Simulation summary

According to HSE06-D3(BJ)//r²SCAN+rVV10, the etch step (*NH)2(*O)SiF + H(g) → (*NH)2SiHF + *O• (H• breaking the Si-O back bond, from the Si side; NH in place of two of the site's O neighbours) on α-cristobalite SiO₂(101) surface with 4.9 single silanols/nm² (simulation box with 1.63 nm² in-plane area) (remark: not checked against measurements) has an E_ads of the reactant (negative if bound) of -0.05 eV and a reaction energy from separated reactants to product of 2.17 eV.